Computed values

mBJ run on monoclinic Al2AsSb (space group #8) finished: electron effective mass m* = 0.17 m_e